Computed values

## Pb6S3SeTe2 (#10), (110) facet, 7.6 Å film
PBE results
electron affinity: 4.13 eV

## TiNbCN (#160), (11-20) facet, 9.3 Å film
vdW-DF-C09 results
vacuum work function: 3.56 eV